First-principles data

At the HISS level, O-site N near the a-HfO2/a-InGaZn4O7 interface (layer: amorphous InGaZn4O7, distance from interface 2: 0.2 Å, bonded atoms: 2 Hf + 1 Zn) (remark: one site in one model; the same calculation in HSE06 missed its lab check) shows a defect effective U parameter centered on charge state +1 of 0.27 eV and a defect effective U parameter centered on charge state 0 of 0.42 eV.

According to TASK, interstitial O near the interface of SiO2 on the polar faces of Al0.25Ga0.75N (0.5 Å into the amorphous SiO2 from interface 2, the N face, (000-1), of Al0.25Ga0.75N against SiO2, bonded to 1 Ga + 1 Si at charge +2, bonded to 1 Ga + 1 Si at charge -2) (remark: one site in one model; the defect moves or rebonds away from this site; its depth differs with its charge; the same calculation in HSE06 missed its lab check) has a defect effective U parameter centered on charge state 0 of 2.11 eV.

At the TASK level, interstitial O near the interface of Al2O3 on Al0.25Ga0.75N(0001) (5.9 Å into the Al0.25Ga0.75N from interface 1, the Ga face, (0001), of Al0.25Ga0.75N against Al2O3, bonded to 1 Al + 3 Ga at charge +2, bonded to 1 Al + 2 Ga at charge -2) (remark: one site in one model; its depth differs with its charge; the same calculation in HSE06 missed its lab check) shows a defect effective U parameter centered on charge state -1 of -1.03 eV.

According to HSE06+D3(BJ), an interstitial H defect in the near-interface region of an amorphous HfO2/monolayer WSe2 stack (at a depth of 0.4 Å inside the single-layer WSe2 measured from interface 2, with 1 O bond(s) in the +1 charge state and 1 Hf bond(s) in the -1 charge state) (remark: one site in one model; its depth differs with its charge; this method missed its lab check) has a defect effective U parameter centered on charge state 0 of -2.72 eV.